Computed values

Task: estimate the PBEsol on HSE06 geometries result for a Ga dangling bond (backed by three N) with Si in place of the Ga (charge 0; 0.6 Å into the GaN from the interface at the Ga face (0001) of GaN; nearest its centre are Si at 0.0 Å, N at 1.9 Å and N at 1.9 Å) in a stack of polar-oriented GaN with SiO2 overlayers (remark: atoms' shifts narrowly missed their lab check; one small model of the interface).
Answer: initial-state Ga 2p binding-energy shift caused by the defect (one atom 3.3 Å from the defect's centre, the 2nd highest in value of 3 sorts there) 0.09 eV, initial-state Ga 2p binding-energy shift caused by the defect (one atom 3.3 Å from the defect's centre, the highest in value of 3 sorts there) 0.17 eV, initial-state Ga 2p binding-energy shift caused by the defect (one atom 3.4 Å from the defect's centre) 0.09 eV, initial-state N 1s binding-energy shift caused by the defect (one atom 3.4 Å from the defect's centre) -0.05 eV and initial-state O 1s binding-energy shift caused by the defect (one atom 3.6 Å from the defect's centre) 0.01 eV